DFT results

r2SCAN+rVV10 predicts that the reaction Al-O + CH3OH → Al-OCH3 + H-O of one molecule with one Al-O bond in non-crystalline Al2O3 (at one 1.72 Å bond picked for a low product, with the attacked Al bonded to 4 O, and the leaving O to 3 Al at angles of 127° and 148° to the bond, before the molecule comes) (remark: a learned potential made the glass) has a QTAIM charge of the attacked Al center of 2.48 e and a net Bader charge on the departing O of -1.66 e.
r2SCAN+rVV10 predicts that the reaction Al-N + H2 → Al-H + H-N of one molecule with one Al-N bond in non-crystalline AlN (at one 1.97 Å bond picked as typical, with the attacked Al bonded to 4 N, and the leaving N to 4 Al at angles of 89°, 107° and 112° to the bond, at the transition state) (remark: a learned potential made the glass; other bonds change too; leaves out any barrier to the bond's final parting) has a QTAIM charge of the attacked Al center of 2.41 e, a net Bader charge on the departing N of -2.13 e, a q_Bader(attacking H of the molecule) of -0.60 e and a net Bader charge on the transferring H of 0.25 e.
r2SCAN+rVV10 gives the reaction Al-O + HF → Al-F + H-O of one molecule with one Al-O bond in amorphous Zr2Al2O7 (at one 1.75 Å bond picked for a low transition state, with the attacked Al bonded to 4 O, and the leaving O to 2 Al and 1 Zr at angles of 108° and 112° to the bond, in the product) (remark: a learned potential made the glass; other bonds change too; the molecule falls apart with no barrier; the attacked bond doesn't fully break) a QTAIM charge of the attacked Al center of 2.52 e, a net Bader charge on the departing O of -1.48 e, a q_Bader(F of the molecule) of -0.88 e and a net Bader charge on the transferring H of 0.64 e.